Computed values

Q: What does r2SCAN+rVV10 give for Cs3MgBr5 (space group #140)?
A: The effective mass of electrons is 0.36 m_e.

Task: estimate the r2SCAN result for MgCu6Al8 (space group #148).
Answer: Cu 3d partial density of states at the Fermi level per eV per Cu atom 0.067 and Al 3p partial density of states at the Fermi level per eV per Al atom 0.27